First-principles data

otherwise clean Ge(001)-2×1, reaction Ga(CH3)2* → GaCH3* + CH3* (decomposition of an adsorbed fragment; the group's CH3 moves to a surface Ge atom that is three or more bonds from its site, and its Ga atom bonds to a surface Ge atom that is bonded to its site) at neighbouring atoms of two dimers in one row (Ge-Ga(CH3)2 and Ge-CH3), 2.56 nm² cell by r²SCAN+rVV10 (remark: the surface rearranged as it relaxed) → transition-state interatomic distance of the C–Ge bond made in the reaction 2.40 angstrom, transition-state interatomic distance of the Ga–Ge bond made in the reaction 2.41 angstrom, R(Ga-C) in the transition-state geometry, bond broken 2.19 angstrom, lower bound on the TS imaginary frequency 399 1/cm